First-principles data

We ran LAK on r2SCAN geometries on an H atom (neighbours Ga at 1.59 Å (which has 3 O), Ga at 2.09 Å (3 O); nearest O at 2.56 and 2.56 Å) at an O vacancy holding one H (charge 0; as H on metal; the missing O was bonded to 2 Ga and 2 Zn; nearest metals Ga at 1.8 Å, Ga at 2.1 Å, Zn at 2.5 Å, Zn at 2.9 Å and Zn at 2.9 Å) in amorphous In-Ga-Zn-O (In:Ga:Zn = 1:3:6) (remark: not checked against measurements; a learned potential made the glass; this form is never the stable one in HSE06) and found that its ¹H isotropic hyperfine coupling constant is 22.5 MHz, its weakest principal hyperfine coupling to the hydrogen-1 nucleus is 17.4 MHz, its A$_{mid}$(¹H) (hyperfine principal value of intermediate magnitude) is 18.2 MHz and its principal hyperfine parameter A$_{ii}$ of ¹H (largest in magnitude) is 32.0 MHz.
We ran DFT-r2SCAN on an H atom (neighbours Zn at 1.67 Å (which has 3 O), Zn at 2.00 Å (4 O); nearest O at 2.68 and 2.69 Å) at an O vacancy holding one H (charge 0; as H on metal; the missing O was bonded to 1 In and 3 Zn; nearest metals Zn at 2.0 Å, Zn at 2.0 Å, In at 2.2 Å, Zn at 2.8 Å and In at 3.0 Å) in amorphous In-Ga-Zn-O (In:Ga:Zn = 3:1:1) (remark: not checked against measurements; a learned potential made the glass; it may ionize in a larger cell; this form is never the stable one in HSE06) and found that its ¹H isotropic hyperfine coupling constant is 93.3 MHz, its weakest principal hyperfine coupling to the hydrogen-1 nucleus is 91.0 MHz, its A$_{mid}$(¹H) (hyperfine principal value of intermediate magnitude) is 91.9 MHz and its principal hyperfine parameter A$_{ii}$ of ¹H (largest in magnitude) is 96.9 MHz.
When an H atom (neighbours In at 1.89 Å (which has 4 O), In at 1.91 Å (5 O); nearest O at 2.33 and 2.35 Å) at an O vacancy with one H 3.6 Å away (charge 0; as H on metal; the missing O was bonded to 3 In and 1 Ga; the metals nearest to the vacant site are Zn at 1.7 Å, Ga at 1.8 Å, In at 2.5 Å, Zn at 2.9 Å and Zn at 3.5 Å) in amorphous In-Ga-Zn-O (In:Ga:Zn = 3:1:2) is calculated with DFT-r2SCAN (remark: not checked against measurements; a learned potential made the glass; this form is never the stable one in HSE06), the ¹H isotropic hyperfine coupling constant is 30.7 MHz, the weakest principal hyperfine coupling to the hydrogen-1 nucleus is 30.1 MHz, the A$_{mid}$(¹H) (hyperfine principal value of intermediate magnitude) is 30.2 MHz and the principal hyperfine parameter A$_{ii}$ of ¹H (largest in magnitude) is 31.9 MHz.
We ran LAK on r2SCAN geometries on an H atom (neighbours Zn at 1.68 Å (which has 3 O), Zn at 1.72 Å (3 O); nearest O at 2.60 and 2.82 Å) at an O vacancy holding one H (charge 0; as H on metal; the missing O was bonded to 1 Ga and 3 Zn; nearest metals Zn at 1.9 Å, Zn at 2.1 Å, Ga at 2.1 Å, Zn at 3.0 Å and Ga at 3.3 Å) in amorphous GaZnO_x (Ga/Zn = 1/1) (remark: not checked against measurements; a learned potential made the glass; the structure isn't a minimum in HSE06; it may ionize in a larger cell; this form is never the stable one in HSE06) and found that its ¹H isotropic hyperfine coupling constant is 13.1 MHz, its weakest principal hyperfine coupling to the hydrogen-1 nucleus is 11.7 MHz, its A$_{mid}$(¹H) (hyperfine principal value of intermediate magnitude) is 11.8 MHz and its principal hyperfine parameter A$_{ii}$ of ¹H (largest in magnitude) is 15.7 MHz.
When an H atom (neighbours Ga at 1.58 Å (which has 2 O); nearest O at 2.26 and 2.66 Å) at an O vacancy with one H 2.1 Å away (charge 0; as H on metal; the missing O was bonded to 2 Ga; the metals nearest to the vacant site are Ga at 1.2 Å, Ga at 2.2 Å, Ga at 3.2 Å, Ga at 3.5 Å and Ga at 3.5 Å) in Ga$_2$O$_3$ with an amorphous structure is calculated with DFT-r2SCAN (remark: not checked against measurements; a learned potential made the glass; this form is never the stable one in HSE06), the ¹H isotropic hyperfine coupling constant is 311 MHz, the weakest principal hyperfine coupling to the hydrogen-1 nucleus is 307 MHz, the A$_{mid}$(¹H) (hyperfine principal value of intermediate magnitude) is 312 MHz and the principal hyperfine parameter A$_{ii}$ of ¹H (largest in magnitude) is 314 MHz.
When an H atom (neighbours Zn at 1.57 Å (which has 3 O), Zn at 1.74 Å (3 O); nearest O at 2.41 and 2.48 Å) at an O vacancy with one H 2.0 Å away (charge 0; as H on metal; the missing O was bonded to 4 Zn; the metals nearest to the vacant site are Zn at 1.9 Å, Zn at 1.9 Å, Zn at 2.3 Å, Zn at 2.4 Å and Zn at 3.4 Å) in amorphous In-Zn oxide (In:Zn = 1:5) is calculated with HSE06 on r2SCAN geometries (remark: not checked against measurements; a learned potential made the glass; it may ionize in a larger cell; this form is never the stable one in HSE06), the ¹H isotropic hyperfine coupling constant is 41.9 MHz, the weakest principal hyperfine coupling to the hydrogen-1 nucleus is 39.5 MHz, the A$_{mid}$(¹H) (hyperfine principal value of intermediate magnitude) is 39.8 MHz and the principal hyperfine parameter A$_{ii}$ of ¹H (largest in magnitude) is 46.6 MHz.